zinc-blende GaBi (F-43m) was studied in r²SCAN, where its shear modulus equals 24.4 GPa and its Young's modulus equals 61.4 GPa.
Si31Bi (I-43m) was studied in r²SCAN, where its shear modulus equals 52 GPa and its Young's modulus equals 131 GPa.